Calculated properties

WC gives Te substituting for S (next to 2 Sn and 1 Ti) in a sheet of TiSn3S2Se6 (25% Te) (remark: doubtful) an E_vac − E_CBM of 5.67 eV.
HISS gives the (010) surface plane of ScIn₂GaN₄ [Cm] (d_slab = 6.4 Å) an E_vac − E_CBM of 3.90 eV.
r2SCAN predicts that the (11-20) surface of La2Ni2AsP [P-6m2] (6.1 Å film) has an E_vac − E_CBM of 3.13 eV.
WC gives the (100) surface plane of La₂FeAlO₆ [I4/m] (d_slab = 8.1 Å) (remark: not the ground state) an E_vac − E_CBM of 4.44 eV.
r2SCAN+D3(BJ) predicts that the (100) surface of BeZn3Te4 [I-42m] (11.9 Å film) has an E_vac − E_CBM of 4.42 eV.
PBEsol predicts that the (010) surface of Ag2SiTe3 [Cmc21] (3.8 Å film) has an E_vac − E_CBM of 3.90 eV.
HISS predicts that the (001) surface of lacunar spinel V4GaSe8 [F-43m] (10.0 Å film) (remark: doubtful: this k-mesh is coarse for a metal) has an E_vac − E_CBM of 5.26 eV.
PBEsol gives the (112̄0) surface plane of CsLiHgF₆ [P312] (d_slab = 8.2 Å) (remark: doubtful: the cells may differ in a second way, such as a distortion that only some of them made, so their differences needn't come from the stated change) an E_vac − E_CBM of 7.33 eV.
HSE06 predicts that the (100) surface plane of NaBGeO₄ [I4̄] (d_slab = 9.6 Å) has an E_vac − E_CBM of 3.64 eV.
PBEsol gives the (100) surface plane of RbLiSe [P4/nmm] (d_slab = 6.8 Å) an E_vac − E_CBM of 2.17 eV.
r2SCAN predicts that the (010) surface plane of orthorhombic Cu₂CdGeSe₄ (d_slab = 13.7 Å) has an E_vac − E_CBM of 4.86 eV.
HSE06 gives the (110) surface plane of K₃NbO₂S₂ [Fmm2] (d_slab = 6.9 Å) an E_vac − E_CBM of 1.92 eV.
HSE06 gives the (112̄0) surface plane of Sr₂CoCuP₂ [P6̄m2] (d_slab = 5.9 Å) an E_vac − E_CBM of 2.80 eV.
PBEsol predicts that the (010) surface plane of Ba₂ZnNAs [P2₁/m] (d_slab = 8.3 Å) has an E_vac − E_CBM of 2.15 eV.
HSE12 predicts that a 2D form of Sn₂S₂SeTe [Pm] (layer count 1) (remark: doubtful: this k-mesh is coarse for a metal) has an E_vac − E_CBM of 5.48 eV.
vdW-DF-cx predicts that the (100) surface of Tl2MnSiSe4 [I-42m] (7.9 Å film) (remark: not the ground state) has an E_vac − E_CBM of 4.89 eV.
PBEsol predicts that the (110) surface of Sr2GeN2 [Cmce] (9.7 Å film) has an E_vac − E_CBM of 2.24 eV.
HISS predicts that the (112̄0) surface plane of InGa₃AsSb₃ [R3m] (d_slab = 8.6 Å) (remark: doubtful: this k-mesh is coarse for a metal) has an E_vac − E_CBM of 3.71 eV.
r2SCAN+D3(BJ)+SOC predicts that a 2D form of InGa₅Te₃Se₃ [Cm] (layer count 1) (remark: doubtful) has an E_vac − E_CBM of 3.47 eV.
LDA predicts that the (010) surface plane of BaCu₂Te₂ [Pnma] (d_slab = 8.8 Å) has an E_vac − E_CBM of 2.66 eV.
r2SCAN predicts that the (100) surface of BeZn2SSe2 [Imm2] (3.8 Å film) has an E_vac − E_CBM of 2.74 eV.
PBEsol+D3 gives the (10-10) surface of wurtzite LiBr [P63mc] (7.2 Å film) an E_vac − E_CBM of 2.14 eV.
mBEEF gives a 2D form of TiSnPt₂Se₈ [Cm] (3 layers thick) (remark: doubtful: the reference from which the result counts may be unsound) an E_vac − E_CBM of 5.02 eV.
HSE06 predicts that the (11-20) surface of InGa3N2As2 [P3m1] (9.1 Å film) has an E_vac − E_CBM of 4.27 eV.